First-principles data

crystal; system; functional; remark; result
amorphous Y2O3; reaction Y-O + HBr → Y-Br + H-O of one molecule with one Y-O bond, at one 2.2 Å bond picked for a low transition state, with the attacked Y bonded to 6 O, and the leaving O to 4 Y at angles of 92°, 113° and 136° to the bond; PBE0-D3(BJ) on r2SCAN+rVV10 geometries; a learned potential made the glass; calculated gap of the cell at Γ (before the molecule comes) 5.98 eV
amorphous GeSe; reaction Ge-Se + HCl → Ge-Cl + H-Se of one molecule with one Ge-Se bond, at one 2.55 Å bond picked for a low transition state, with the attacked Ge bonded to 2 Se, and the leaving Se to 2 Ge at an angle of 107° to the bond; r2SCAN+rVV10; "a learned potential made the glass; the attacked bond doesn't fully break"; "calculated gap of the cell at Γ (at the transition state) 0.89 eV; calculated gap of the cell at Γ (in the product) 0.84 eV"
vitreous Ga2O3; reaction Ga-O + HCl → Ga-Cl + H-O of one molecule with one Ga-O bond, breaking one 1.79 Å bond picked so that both TS and product lie low in energy, where the target Ga has 4 bonds to O and the outgoing O has 2 to Ga meeting at 103°; r2SCAN+rVV10; a learned potential made the glass; calculated gap of the cell at Γ (before the molecule comes) 2.60 eV
vitreous La2O3; reaction La-O + H2O → La-OH + H-O of one molecule with one La-O bond, single 2.45 Å bond chosen for low ETS, 6 O around the attacked La and 4 La around the leaving O, whose other bonds make 91°, 102° and 152° with this one; PBE0-D3(BJ) on r2SCAN+rVV10 geometries; a learned potential made the glass; "calculated gap of the cell at Γ (before the molecule comes) 5.41 eV; calculated gap of the cell at Γ (with the molecule beside it, before it reacts) 5.43 eV"
vitreous As2Se3; reaction As-As + H2 → As-H + H-As of one molecule with one As-As bond, d(As–As) = 2.54 Å, site selected for a low-lying TS, attacked As (2 Se + 1 As), leaving As (2 Se + 1 As, at 84° and 99° to the bond); PBE0-D3(BJ) on r2SCAN+rVV10 geometries; a learned potential made the glass; "calculated gap of the cell at Γ (before the molecule comes) 2.58 eV; calculated gap of the cell at Γ (with the molecule beside it, before it reacts) 2.56 eV; calculated gap of the cell at Γ (in the product) 2.58 eV"
organosilicate glass (SiCOH) with CH2 as a quarter of its bridges (modelled as Si32C16O48H32); reaction Si-C + HBr → Si-Br + H-C of one molecule with one Si-C bond, at one 1.85 Å bond picked as typical, with the attacked Si bonded to 2 O and 2 C, and the leaving C to 2 H and 2 Si at angles of 110°, 110° and 111° to the bond; PBE0-D3(BJ) on r2SCAN+rVV10 geometries; the glass is a bond-switching model; "calculated gap of the cell at Γ (before the molecule comes) 7.17 eV; calculated gap of the cell at Γ (with the molecule beside it, before it reacts) 7.24 eV; calculated gap of the cell at Γ (at the transition state) 5.07 eV; calculated gap of the cell at Γ (in the product) 7.20 eV"
vitreous InGaZnO4; reaction Zn-O + HCl → Zn-Cl + H-O of one molecule with one Zn-O bond, at one 1.97 Å bond picked for a low product, with the attacked Zn bonded to 4 O, and the leaving O to 2 Zn and 2 In at angles of 84°, 113° and 166° to the bond; PBE0-D3(BJ) on r2SCAN+rVV10 geometries; a learned potential made the glass; calculated gap of the cell at Γ (before the molecule comes) 3.34 eV
vitreous HfSiO4; reaction Si-O + HCl → Si-Cl + H-O of one molecule with one Si-O bond, single site picked for low TS energy, d(Si–O) = 1.57 Å, attacked Si coordination 4 O, leaving O coordination 1 Si + 1 Hf, ∠Si–O–Hf = 163°; r2SCAN+rVV10; "a learned potential made the glass; the molecule splits at another bond first; the attacked bond doesn't fully break"; calculated gap of the cell at Γ (in the product) 4.34 eV
amorphous SrTiO3; reaction Ti-O + NH3 → Ti-NH2 + H-O of one molecule with one Ti-O bond, at one 1.98 Å bond picked for a low transition state and for a low product, with the attacked Ti bonded to 5 O, and the leaving O to 3 Ti and 1 Sr at angles of 96°, 107° and 156° to the bond; PBE0-D3(BJ) on r2SCAN+rVV10 geometries; "a learned potential made the glass; the attacked bond doesn't fully break"; "calculated gap of the cell at Γ (at the transition state) 5.53 eV; calculated gap of the cell at Γ (in the product) 5.55 eV"